Computed values

Crystal  Symmetry  Case  Method  Remark  Result
cubic La2O3  Ia-3  Cu_i  DFT-r2SCAN  this charge state isn't settled  Bader charge of the Cu atom in charge state -2 -0.70 e
cubic MgZn7Se8  F-43m  Cu_Zn, chemically ordered alloy, 4b site, 4 Se neighbors, mean bond length 2.47 Å  DFT-r2SCAN  -  Bader charge of the Cu atom in charge state -1 0.41 e